DFT results

* CaYAsS (P4/mmm), (110) surface, 11.4 Å film: PBE IP 3.94 eV
* ordered Zr$_{0.5}$Ti$_{0.5}$O$_2$ (I$\bar{4}$m2), (100) face, t$_{film}$ = 5.9 Å: HSEsol IP 7.77 eV
* r-BN (R3m), sheet, 3 layers: HSE06 (remark: doubtful) IP 6.41 eV
* fluorite-type SrCl2 (Fm-3m), (111) surface, 16.0 Å film: r²SCAN+rVV10+SOC IP 7.58 eV
* HfZrO4 (Pc), (010) surface, 5.2 Å film: PBEsol IP 7.33 eV
* PbSe (Cmcm), sheet, 3 layers: PBE IP 4.41 eV
* CGe$_4$Si$_3$ (R3m), (11$\bar{2}$0) face, t$_{film}$ = 3.7 Å: PBEsol IP 4.92 eV
* AgLaO$_2$ (R$\bar{3}$m), (11$\bar{2}$0) face, t$_{film}$ = 7.7 Å: PBE+D3 IP 4.32 eV
* ordered Sc$_{0.75}$Al$_{0.25}$N (R$\bar{3}$m), (11$\bar{2}$0) face, t$_{film}$ = 6.2 Å: r2SCAN IP 3.82 eV
* ordered Si$_{0.5}$Ge$_{0.5}$As$_{0.5}$P$_{0.5}$, free-standing 2D crystal: PBE IP 5.57 eV
* zinc-blende HgSe (F-43m), (110) surface, 6.7 Å film: HSE06 IP 5.88 eV [measured: HgSe (F-43m): ionisation energy 5.8 eV (photoelectric threshold)]
* HfO2 (P42/nmc), (100) surface, 5.4 Å film: rev-vdW-DF2 IP 5.07 eV
* α-quartz silica, (0001) face, t$_{film}$ = 7.4 Å: PBE+D3 IP 8.44 eV [measured: SiO2 (amorphous): ionisation energy 9.4 eV]
* ZnSe, (110) film, about 8 Å thick, with O for the outermost Se: PBEsol IP 5.47 eV
* chalcopyrite silver indium selenide, (110) face, t$_{film}$ = 10.9 Å: LAK IP 5.91 eV
* BaHgO$_2$ (R$\bar{3}$m), (11$\bar{2}$0) face, t$_{film}$ = 6.3 Å: PBE0@PBE IP 5.58 eV
* ordered In$_{0.25}$Ga$_{0.5}$Sc$_{0.25}$N (P3m1), (11$\bar{2}$0) face, t$_{film}$ = 8.4 Å: LDA IP 5.07 eV
* Sr2HfSnO6 (I4/m), (100) surface, 5.8 Å film: PBE IP 5.34 eV
* ordered ZnS$_{0.5}$Se$_{0.5}$ (P3m1), (11$\bar{2}$0) face, t$_{film}$ = 7.7 Å: HSE06@PBE IP 6.64 eV
* BiSbSe$_3$ (Cc), (010) face, t$_{film}$ = 7.5 Å: rSCAN IP 5.36 eV
* SbAsO4, Cl substituting for O (site 3 of 3) in a sheet, 1 in 16: r2SCAN (remark: doubtful) IP 5.74 eV
* ZrSnS4 (P2/m), sheet, 2 layers: PBE+D3(BJ) IP 6.54 eV
* ordered Cd$_{0.25}$Hg$_{0.25}$Zn$_{0.5}$S (P3m1), (11$\bar{2}$0) face, t$_{film}$ = 3.9 Å: r2SCAN IP 6.34 eV
* karrooite (MgTi2O5) (Cmcm), (001) surface, 15.0 Å film: PBEsol IP 6.12 eV